Formula  Space group  Theory  Resistivity times mean free path along worst axis [×10⁻¹⁶ Ω m²]
bismuth osmium oxide BiOs₂O₆  C2/c  DFT (r2SCAN)  70.9